alpha-quartz SiO₂, F on the O site paired with B on the Si site, charge 0, atom: O with 1 B at 1.37 Å and 1 Si at 1.62 Å, 1.4 Å from the defect by PBEsol ΔSCF on r²SCAN geometries (remark: such values missed their lab check) -> binding-energy shift of the O 1s photoemission peak from its position in the defect-free material -0.06 eV
non-crystalline InGaZnO₄, O atom (neighbours Ga at 1.90 Å (which has 5 O), Zn at 2.01 Å (5 O), In at 2.12 Å (6 O), Zn at 2.44 Å (4 O), In at 2.64 Å (6 O); 2.62 Å from the defect) at interstitial H (charge -1; as H on metal; nearest metals Zn at 1.6 Å, In at 2.1 Å, Zn at 2.8 Å, In at 3.0 Å and Ga at 3.3 Å) by HSE06 ΔSCF on r²SCAN geometries (remark: not checked against measurements; a learned potential made the glass; usually not the lowest form at this charge; without the cell's charged background, about 0.2 eV higher per unit of positive charge) -> O 1s chemical shift in binding energy, referenced to the average of all O sites in the defect-free film -0.55 eV
clean Ru(0001) surface, O atom (bonded to C, and to Ru of the surface; one of 2 alike) of intact adsorbed RuCpEt(CO)2, surface concentration Γ = 0.99 nm⁻² by r²SCAN ΔSCF on r²SCAN+rVV10 geometries (remark: not checked against measurements; at best metastable, as a reacted form is lower) -> core-level O 1s binding-energy shift (relative to O bonded to C in gaseous RuCpEt(CO)2, after adding the adsorbate-free surface's work function) -2.89 eV, initial-state part of the O 1s shift (relative to O bonded to C in gaseous RuCpEt(CO)2, after adding the adsorbate-free surface's work function) 0.23 eV, final-state (screening) part of the O 1s shift (relative to O bonded to C in gaseous RuCpEt(CO)2, after adding the adsorbate-free surface's work function) -3.12 eV
H-terminated Si(100)-(2×1) (one H per dimer atom), O atom (bonded to 2 Si of the surface) of reacted N2O (split into N2 (with no bond to the surface) and O (on Si)), surface concentration Γ = 0.85 nm⁻² by HSE06 ΔSCF on r²SCAN+rVV10 geometries (remark: not checked against measurements; other products may be lower) -> E_B(O 1s) − E_B(O 1s, O bonded to N in N₂O gas) -5.78 eV